Simulation summary

When Ce-doped polar orthorhombic Hf<sub>0.5</sub>Zr<sub>0.5</sub>O<sub>2</sub> (Pca2₁) with Ce on 12.5% of cation sites (Hf<sub>14</sub>Zr<sub>14</sub>Ce<sub>4</sub>O<sub>64</sub> SQS supercell, one configuration, matched to the polar phase's (111) plane at 0% biaxial strain, own lowest-energy orientation) is calculated with HSE06 on r2SCAN+rVV10 geometries (remark: not checked against measurements), the energy relative to the polar o-phase (Pca2_1) film is 0.0 meV per formula unit.